First-principles data

crystal	system	theory	remark	F 1s core-electron binding energy shift (ΔCEBE) relative to F bound to Si in an isolated SiF4 molecule [eV]
bare, unpassivated (001) surface of the monoclinic polymorph of HfO2	F atom (in F3Si; bonded to Si; one of 2 alike) of reacted SiF4 (split into F3Si (on Hf and O) and F (on Hf)), coverage 0.95 per nm²	PBEsol ΔSCF on r²SCAN+rVV10 geometries	not checked against measurements; the surface is metastable, as it has a lower form; other products may be lower	-1.43